DFT results

According to r²SCAN, the CoLaSb2(100) surface (P4/nmm, tetragonal) (4.3 Å film) has a largest atomic spin magnetic moment of 0.000 μB.